Within MACE-MPA-0 (machine-learned potential), ZnIn2SiO6 (space group R3, #146) is found to have a G_VRH of 54.91 GPa, a VRH-averaged elastic modulus E of 139.0 GPa, an elastic stiffness constant C11 of 255.1 GPa, an elastic stiffness constant C12 of 106.5 GPa, an elastic stiffness constant C13 of 22.79 GPa and an elastic stiffness constant C33 of 143.2 GPa. Zn2Sn2P3Sb (space group C2, #5) was studied in DFT-PBEsol, where its G_VRH equals 35.39 GPa, its VRH-averaged elastic modulus E equals 89.83 GPa, its polycrystalline Poisson's ratio ν (Hill average) equals 0.269, its longitudinal sound speed in the polycrystalline material equals 4.734 km/s, its isotropic aggregate VS equals 2.660 km/s and its elastic-constant Debye temperature TD equals 304.7 K. Y2Mn2FeCoGe4 (space group C222, #21) was studied in PET-OMat-S (machine-learned potential), where its G_VRH equals 52.35 GPa, its VRH-averaged elastic modulus E equals 134.9 GPa, its maximum zone-centre phonon frequency ω_max of the modelled cell equals 287.6 cm^-1, its formation energy referenced to the I-4m2 phases of YMnFeGe2 and YMnCoGe2 equals 0.038 meV per atom, its polycrystalline Poisson's ratio ν (Hill average) equals 0.289 and its longitudinal sound speed in the polycrystalline material equals 5.041 km/s. VB3 (space group C2/m, #12) was studied in PET-OMat-S (machine-learned potential), where its G_VRH equals 231.7 GPa, its VRH-averaged elastic modulus E equals 534.6 GPa, its polycrystalline Poisson's ratio ν (Hill average) equals 0.153, its longitudinal sound speed in the polycrystalline material equals 11.29 km/s, its isotropic aggregate VS equals 7.226 km/s and its elastic-constant Debye temperature TD equals 1192 K. BaCd2 (space group Fd-3m) was studied in SevenNet-0 (machine-learned potential), where its G_VRH equals 7.40 GPa, its VRH-averaged elastic modulus E equals 20.32 GPa, its elastic stiffness constant C11 equals 37.93 GPa, its elastic stiffness constant C12 equals 21.34 GPa, its elastic stiffness constant C44 equals 6.85 GPa and its polycrystalline Poisson's ratio ν (Hill average) equals 0.374. Cs3RbCu2AsP (space group Pm) was studied in PET-OMAD-S (machine-learned potential), where its G_VRH equals 7.10 GPa, its VRH-averaged elastic modulus E equals 18.88 GPa, its maximum zone-centre phonon frequency ω_max of the modelled cell equals 353.6 cm^-1, its polycrystalline Poisson's ratio ν (Hill average) equals 0.330, its longitudinal sound speed in the polycrystalline material equals 2.434 km/s and its isotropic aggregate VS equals 1.227 km/s. Bi3O4Br (space group P4/mmm, #123) was studied in MACE-MPA-0 (machine-learned potential), where its G_VRH equals 21.80 GPa, its VRH-averaged elastic modulus E equals 59.36 GPa, its elastic stiffness constant C11 equals 138.3 GPa, its elastic stiffness constant C12 equals 78.21 GPa, its elastic stiffness constant C13 equals 37.80 GPa and its elastic stiffness constant C33 equals 90.84 GPa. V2NSb (space group P63/mmc) was studied in PET-OMAD-S (machine-learned potential), where its G_VRH equals 50.63 GPa, its VRH-averaged elastic modulus E equals 137.5 GPa, its elastic stiffness constant C11 equals 234.6 GPa, its elastic stiffness constant C12 equals 130.4 GPa, its elastic stiffness constant C13 equals 117.0 GPa and its elastic stiffness constant C33 equals 249.3 GPa. Within PET-OMat-S (machine-learned potential), MnCo2In (space group Fm-3m) is found to have a G_VRH of 61.29 GPa, a VRH-averaged elastic modulus E of 160.8 GPa, an elastic stiffness constant C11 of 186.6 GPa, an elastic stiffness constant C12 of 119.9 GPa, an elastic stiffness constant C44 of 92.12 GPa and a polycrystalline Poisson's ratio ν (Hill average) of 0.311. RuRh2In2Ga (space group I4/mmm, #139) was studied in PET-OMat-S (machine-learned potential), where its G_VRH equals 59.44 GPa, its VRH-averaged elastic modulus E equals 158.5 GPa, its maximum zone-centre phonon frequency ω_max of the modelled cell equals 218.9 cm^-1, its formation energy referenced to the P4/mmm phases of RuRh2Ga3 and RuRh2In3 equals 36.82 meV per atom, its polycrystalline Poisson's ratio ν (Hill average) equals 0.333 and its longitudinal sound speed in the polycrystalline material equals 4.758 km/s. Within PET-OMAD-S (machine-learned potential), Na2HgGeSe4 (space group I-42m, #121) is found to have a G_VRH of 11.03 GPa, a VRH-averaged elastic modulus E of 29.30 GPa, an elastic stiffness constant C11 of 37.74 GPa, an elastic stiffness constant C12 of 25.98 GPa, an elastic stiffness constant C13 of 13.76 GPa and an elastic stiffness constant C33 of 78.80 GPa. InAl4P5 (space group Cm, #8) was studied in SevenNet-l3i5 (machine-learned potential), where its G_VRH equals 38.83 GPa, its VRH-averaged elastic modulus E equals 99.38 GPa, its maximum zone-centre phonon frequency ω_max of the modelled cell equals 404.5 cm^-1, its polycrystalline Poisson's ratio ν (Hill average) equals 0.280, its Vickers hardness HV from an empirical formula equals 5.863 GPa and its longitudinal sound speed in the polycrystalline material equals 6.648 km/s. Within PET-OMAD-S+D3(BJ) (machine-learned potential), CsKCa2P2 (space group P4mm, #99) is found to have a G_VRH of 10.16 GPa, a VRH-averaged elastic modulus E of 27.07 GPa, an elastic stiffness constant C11 of 47.47 GPa, an elastic stiffness constant C12 of 11.17 GPa, an elastic stiffness constant C13 of 20.23 GPa and an elastic stiffness constant C33 of 43.24 GPa. Within Stillinger-Weber (force field), Cd5ZnS4Se2 (space group P3m1, #156) is found to have a G_VRH of 37.08 GPa, a VRH-averaged elastic modulus E of 93.38 GPa, an elastic stiffness constant C11 of 117.2 GPa, an elastic stiffness constant C12 of 40.09 GPa, an elastic stiffness constant C13 of 36.41 GPa and an elastic stiffness constant C33 of 121.0 GPa. Y2Zn2Te (space group P-6m2) was studied in PET-OMat-S (machine-learned potential), where its G_VRH equals 34.67 GPa, its VRH-averaged elastic modulus E equals 87.15 GPa, its elastic stiffness constant C11 equals 109.8 GPa, its elastic stiffness constant C12 equals 35.14 GPa, its elastic stiffness constant C13 equals 43.32 GPa and its elastic stiffness constant C33 equals 78.58 GPa. Within PET-MAD-S 1.6 (machine-learned potential), La3ZnGa2 (space group P4/mmm, #123) is found to have a G_VRH of 12.27 GPa, a VRH-averaged elastic modulus E of 33.90 GPa, an elastic stiffness constant C11 of 52.84 GPa, an elastic stiffness constant C12 of 43.42 GPa, an elastic stiffness constant C13 of 44.17 GPa and an elastic stiffness constant C33 of 59.55 GPa. Within rVV10, LuHI (space group R-3m, #166) is found to have a G_VRH of 16.10 GPa, a VRH-averaged elastic modulus E of 41.87 GPa, an elastic stiffness constant C11 of 84.16 GPa, an elastic stiffness constant C12 of 36.10 GPa, an elastic stiffness constant C13 of 11.58 GPa and an elastic stiffness constant C33 of 48.67 GPa. Rh2PtCuAl4 (space group R-3m, #166) was studied in PET-OMat-S (machine-learned potential), where its G_VRH equals 48.94 GPa, its VRH-averaged elastic modulus E equals 133.9 GPa, its elastic stiffness constant C11 equals 272.1 GPa, its elastic stiffness constant C12 equals 129.2 GPa, its elastic stiffness constant C13 equals 107.5 GPa and its elastic stiffness constant C33 equals 294.2 GPa. Ta6GeSi2 (space group P-62m, #189) was studied in PET-OMat-S (machine-learned potential), where its G_VRH equals 84.28 GPa, its VRH-averaged elastic modulus E equals 221.5 GPa, its elastic stiffness constant C11 equals 313.7 GPa, its elastic stiffness constant C12 equals 140.9 GPa, its elastic stiffness constant C13 equals 158.7 GPa and its elastic stiffness constant C33 equals 249.2 GPa. InGa3Sb4 (space group P-43m, #215) was studied in PET-OMat-S+D3(BJ) (machine-learned potential), where its G_VRH equals 24.87 GPa, its VRH-averaged elastic modulus E equals 63.38 GPa, its elastic stiffness constant C11 equals 68.71 GPa, its elastic stiffness constant C12 equals 35.87 GPa, its elastic stiffness constant C44 equals 32.84 GPa and its polycrystalline Poisson's ratio ν (Hill average) equals 0.274. Within MACE-MPA-0 (machine-learned potential), BaHfTe3 (space group R-3c) is found to have a G_VRH of 13.71 GPa, a VRH-averaged elastic modulus E of 37.41 GPa, an elastic stiffness constant C11 of 77.44 GPa, an elastic stiffness constant C12 of 43.46 GPa, an elastic stiffness constant C13 of 31.61 GPa and an elastic stiffness constant C33 of 56.54 GPa. Pb3GeSe4 (space group R-3m, #166) was studied in GFN1-xTB (tight binding), where its G_VRH equals 44.14 GPa, its VRH-averaged elastic modulus E equals 115.1 GPa, its elastic stiffness constant C11 equals 158.6 GPa, its elastic stiffness constant C12 equals 53.10 GPa, its elastic stiffness constant C13 equals 85.62 GPa and its elastic stiffness constant C33 equals 114.2 GPa. Within PET-OMat-S (machine-learned potential), SrIrZn (space group Imma, #74) is found to have a G_VRH of 30.87 GPa, a VRH-averaged elastic modulus E of 82.62 GPa, a polycrystalline Poisson's ratio ν (Hill average) of 0.338, a longitudinal sound speed in the polycrystalline material of 3.640 km/s, an isotropic aggregate VS of 1.800 km/s and an elastic-constant Debye temperature TD of 221.4 K. Ni2AlSi2 (space group P-3m1, #164) was studied in MACE-MPA-0 (machine-learned potential), where its G_VRH equals 62.49 GPa, its VRH-averaged elastic modulus E equals 164.8 GPa, its elastic stiffness constant C11 equals 231.1 GPa, its elastic stiffness constant C12 equals 102.0 GPa, its elastic stiffness constant C13 equals 100.3 GPa and its elastic stiffness constant C33 equals 303.8 GPa. Within PET-MAD-S 1.6 (machine-learned potential), Fr2AgBiBr6 (space group Fm-3m) is found to have a G_VRH of 9.47 GPa, a VRH-averaged elastic modulus E of 25.38 GPa, an elastic stiffness constant C11 of 45.71 GPa, an elastic stiffness constant C12 of 17.02 GPa, an elastic stiffness constant C44 of 7.12 GPa and a maximum zone-centre phonon frequency ω_max of the modelled cell of 178.5 cm^-1. MgPb4TeS3Se (space group Cm, #8) was studied in PET-OMAD-S (machine-learned potential), where its G_VRH equals 22.34 GPa, its VRH-averaged elastic modulus E equals 57.75 GPa, its maximum zone-centre phonon frequency ω_max of the modelled cell equals 218.4 cm^-1, its formation energy referenced to the C2/m phases of MgPb4S4Se and MgPb4Te4Se equals 22.16 meV per atom, its polycrystalline Poisson's ratio ν (Hill average) equals 0.292 and its longitudinal sound speed in the polycrystalline material equals 3.223 km/s. CoRh4Al5 (space group P4/m, #83) was studied in MACE-MPA-0 (machine-learned potential), where its G_VRH equals 105.6 GPa, its VRH-averaged elastic modulus E equals 269.7 GPa, its elastic stiffness constant C11 equals 338.3 GPa, its elastic stiffness constant C12 equals 124.0 GPa, its elastic stiffness constant C13 equals 140.6 GPa and its elastic stiffness constant C33 equals 324.4 GPa. Within SevenNet-0 (machine-learned potential), SrCaZnGa (space group F-43m) is found to have a G_VRH of 13.70 GPa, a VRH-averaged elastic modulus E of 36.00 GPa, an elastic stiffness constant C11 of 49.43 GPa, an elastic stiffness constant C12 of 23.69 GPa, an elastic stiffness constant C44 of 14.28 GPa and a polycrystalline Poisson's ratio ν (Hill average) of 0.314. Within MACE-MPA-0 (machine-learned potential), Na2InSbIBr5 (space group P1) is found to have a G_VRH of 4.71 GPa, a VRH-averaged elastic modulus E of 12.77 GPa, a maximum zone-centre phonon frequency ω_max of the modelled cell of 158.5 cm^-1, a formation energy referenced to the R3 phases of Na2InSbI6 and Na2InSbBr6 of 5.172 meV per atom, a polycrystalline Poisson's ratio ν (Hill average) of 0.355 and a longitudinal sound speed in the polycrystalline material of 2.386 km/s. LaLuCu2O2Te2 (space group P4mm, #99) was studied in MACE-MPA-0+D3(BJ) (machine-learned potential), where its G_VRH equals 21.25 GPa, its VRH-averaged elastic modulus E equals 57.53 GPa, its elastic stiffness constant C11 equals 135.8 GPa, its elastic stiffness constant C12 equals 35.79 GPa, its elastic stiffness constant C13 equals 44.73 GPa and its elastic stiffness constant C33 equals 80.54 GPa. B2 RuGa was studied in PET-OMAD-S (machine-learned potential), where its G_VRH equals 89.58 GPa, its VRH-averaged elastic modulus E equals 234.8 GPa, its elastic stiffness constant C11 equals 296.9 GPa, its elastic stiffness constant C12 equals 161.2 GPa, its elastic stiffness constant C44 equals 107.9 GPa and its maximum zone-centre phonon frequency ω_max of the modelled cell equals 257.1 cm^-1. Within MACE-MPA-0 (machine-learned potential), K2NaBi (space group F-43m, #216) is found to have a G_VRH of 7.42 GPa, a VRH-averaged elastic modulus E of 19.30 GPa, an elastic stiffness constant C11 of 21.47 GPa, an elastic stiffness constant C12 of 13.47 GPa, an elastic stiffness constant C44 of 11.21 GPa and a polycrystalline Poisson's ratio ν (Hill average) of 0.301.